the reaction Ti(CH3)* → Ti* + CH3* on Si-terminated TiSi(210) (axes b < c < a) by RPBE//rev-vdW-DF2 (remark: this method puts whole depositions too far uphill) => reaction energy at infinite separation of the adsorbed species 0.83 eV
L10 PtZn [P4/mmm, #123], after r2SCAN structural relaxation by r2SCAN + spin-orbit coupling + Boltzmann transport with a constant mean free path (remark: the same calculation in r2SCAN missed its lab check) => apparent carrier concentration from the magnitude of the mean Hall coefficient at 295 K 5.53 ×10²² cm⁻³, Hall mobility at 295 K divided by the mean free path in nm 1.02 cm²/Vs
Ru(0001) (bare) versus SiOCH, represented by methylated amorphous SiO2 with 2.8 Si–CH3 and 1.4 OH per nm², initial uptake of tricarbonyl(trimethylenemethane)ruthenium after the inhibitor butylphosphonic acid (100 Pa; a layer with a one-molecule gap in each cell wherever it stays, which leaves SiOCH with none), precursor partial pressure 10 Pa by transition-state theory on r2SCAN+rVV10 (no better than guessing on published processes) (remark: this method missed its lab check on sticking probabilities; first steps on ideal surfaces, not a film's selectivity; one patch of a glass that a learned potential made; the slab may have a lower form; this approach missed its lab check on selectivity; uptake on Ru(0001) is rough; uptake on SiOCH may be too low) => decadic logarithm of the uptake rate ratio r(Ru(0001))/r(SiOCH) at 150 °C -12.3
monoclinic HfO2 [P21/c, #14], C substituting for Hf (C_Hf), at the chemical-potential limit giving the lowest formation energy, Δμ(C) = -1.89 eV, Δμ(Hf) = -9.21 eV (elemental references) by r2SCAN with HSE06 band edges (remark: not checked against measurements) => midgap formation energy 2.19 eV
the first transition state in the aqueous cleavage of the Si-N bond of Si(NH2)2F-NHSiH3 (a cluster model of silicon nitride) by HF2⁻, 6 further explicit waters, etchant at 1 mol/L, associative path; at this point: Si-F forms by B3LYP-D4/C-PCM => length of the Si–N bond to the leaving group 1.690 Å, imag. freq. (abs. value) 71 cm-1, length of the forming Si–F bond 2.813 Å, angle between the incoming and leaving groups at the reaction center 81 °
gaseous InC12H27O3 in the saturated vapor over solid In2(OtBu)6, molecular crystal, space group P-1, 1 formula unit per primitive cell, an ordered model of a disordered crystal by rev-vdW-DF2 (remark: this method missed its lab check on differences between like compounds; melting and decomposition are ignored; this method overstates metal-organics' vapor pressures, on average over tenfold; a very soft mode may overstate the entropy and pressure; this functional's sublimation energies depend on the pseudopotentials) => yi at T_sat(1 Torr) 1.7e-05
Al–F bond cleavage in Al(N(CH3)2)F2* yielding Al(N(CH3)2)F* and F* on the Al/Ni termination of NiAl(110) by harmonic transition-state theory on r2SCAN+rVV10//rev-vdW-DF2 (remark: the same calculation in rev-vdW-DF2 missed its lab check on barriers) => log10 of the forward rate constant in s⁻¹ at 200 °C 3.7, log10 of the forward rate constant in s⁻¹ at 300 °C 5.4, log10 of the forward rate constant in s⁻¹ at 400 °C 6.6, log10 of the site-normalized backward rate constant in s⁻¹ at unit coverages, 300 °C 11.9, reactive sticking coefficient at 300 °C (log10) 0.0
pristine surface of amorphous InGaZnO4, N atom (in C8H24N4Ta; bonded to 2 C and Ta; N-C 1.45 Å, N-Ta 2.05 Å) of the adsorbed product of the step Ta(NMe2)5 → Ta(NMe2)4* + NMe2*, at a coverage of 0.86/nm² by r2SCAN ΔSCF on r2SCAN+rVV10 geometries (remark: not checked against measurements; one small patch, and a learned potential made the glass; the product may have lower forms) => core-level N 1s binding-energy shift (relative to N bonded to 2 C and Ta in gaseous Ta(NMe2)5, the mean over its unlike such atoms) 0.75 eV, initial-state part of the N 1s shift (relative to N bonded to 2 C and Ta in gaseous Ta(NMe2)5, the mean over its unlike such atoms) 1.56 eV, final-state (screening) part of the N 1s shift (relative to N bonded to 2 C and Ta in gaseous Ta(NMe2)5, the mean over its unlike such atoms) -0.81 eV
ruthenium atom replacing platinum in a free-standing 1T-PtS2 monolayer by r2SCAN+rVV10 + spin-orbit coupling (remark: such values missed their lab check) => (2-/1-) double acceptor level above the valence band 2.61 eV, (2-/1-) double acceptor level below the conduction band -0.60 eV, defect level ε(-1/-2) with respect to the vacuum level -3.99 eV
4H-SiC [P63mc, #186], Cl substituting for C (Cl_C), most favourable atomic arrangement for each defect charge by r2SCAN (remark: its two charges lie on unlike sites or axes; not checked against measurements) => (2+/3+) triple donor level above the valence band 1.27 eV, pressure coefficient of ε(+3/+2) − EV 6 meV/GPa, pressure coefficient of the (+3/+2) transition level relative to the conduction band, as depth below the CBM -4 meV/GPa
polar orthorhombic (Pca21) HfO2 with N on 1.56% of the anion sites and F on 1.56% of the anion sites, stress-free, Hf32O62NF cell, single domain, axis 1 the long one and 3 along the polarization as counted from fluorite by PBEsol (remark: not checked against measurements) => 33 component of the piezoelectric stress tensor e -1.21 C/m², 31 component of the piezoelectric stress tensor e -1.50 C/m², 32 component of the piezoelectric stress tensor e -1.36 C/m², 15 component of the piezoelectric stress tensor e -0.23 C/m², 24 component of the piezoelectric stress tensor e 0.65 C/m²
reaction AlH2(Me-amd)* → AlH(Me-amd)* + H* on Rh(111), Me-amd: N,N'-dimethylacetamidinate by optB88-vdW//rev-vdW-DF2 (remark: the same calculation in rev-vdW-DF2 missed its lab check; a bond is so stretched that an adsorbate may be little more than its pieces; the path may not begin at the reactant's pose; no saddle was found on the path) => Ea along the proposed path (from the adsorbed reactant) 0.00 eV
isolated Cu adatom on Cu(100) with 0.25 ML O by RPBE (remark: the same calculation in r2SCAN+rVV10 missed its lab check on metal adatoms; the added element's arrangement is assumed) => adatom adsorption energy, E_ads = E(slab+atom) − E(slab) − E(atom) -2.216 eV
ZnO [P63mc, #186], substitutional Be on the Zn site at the (10-10) IDB*, net charge 0 e by r2SCAN (remark: not checked against measurements) => segregation energy at the site closest to the fault plane (negative = bound) -0.046 eV, E_seg at the most stable site near the fault, negative for binding -0.088 eV
zinc blende AlAs [F-43m, #216], Zn interstitial (Zn_i), net charge +2 e by PBEsol (partly with r2SCAN force constants) + T-matrix (remark: not checked against measurements; the defect's scattering is probably a little low; a weak resonance can come from the cell's size) => ν_res for phonon scattering 4.3 THz
C15 HfNi2, after r2SCAN structural relaxation by HSE06 + Boltzmann transport with a constant relaxation time (remark: the same calculation in r2SCAN missed its lab check on Hall coefficients for a constant mean free path; the mean Hall coefficient's sign depends on the scattering that is assumed) => low-field ordinary Hall constant at 295 K (positive if hole-like) 6.12 ×10⁻¹⁰ m³/C